Calculated properties

| crystal | symmetry | case | theory | formation energy per atom [eV/atom] | experiment |
|---|---|---|---|---|---|
| BeAl₃SiN₅ | P1 | - | DFT (r2SCAN) | -1.51 | - |
| SrIrIn₄ | Pmma | - | DFT (r2SCAN) | -0.48 | - |
| CsBaLuCl6 | P312 | - | DFT-PBE | -2.36 | - |
| NiMnO(AsO₄) | C2/c | - | DFT (r2SCAN) | -1.54 | - |
| Nb₂WB₂ | P4/mbm | - | DFT (r2SCAN) | -0.69 | - |
| cubic Laves phase ZrFe₂ | - | - | DFT (r2SCAN) | -0.20 | formation enthalpy -75 kJ/mol, or -0.26 eV/atom |
| EuAgBi | P63mc | - | DFT (r2SCAN) | -0.69 | - |
| Ba₂FeF₆ | I4/mmm | - | DFT (r2SCAN) | -3.58 | - |
| CePrAl2O6 | R32 | - | DFT-PBE | -3.18 | - |
| antifluorite K2O | Fm-3m | - | DFT-PBE | -1.01 | formation enthalpy -361.5 kJ/mol, or -1.249 eV/atom (298 K) |
| Ir₂B₃ | R-3m | - | DFT (r2SCAN) | -0.14 | - |
| K₄CrSe₂Cl₃ | R-3m | - | DFT (r2SCAN) | -1.75 | - |
| silicon pyrophosphate | P2₁/c | - | DFT (r2SCAN) | -2.44 | - |
| Sr4Fe3MoO12 | C2/m | - | r²SCAN+U | -2.39 | - |
| osmium monosilicide | Pm-3m | - | r²SCAN+rVV10 | -0.36 | OsSi (P213): formation enthalpy -65.2 kJ/mol (298 K) |
| W₂FeCoSi₂ | Ama2 | no spin | DFT (r2SCAN) | -0.26 | - |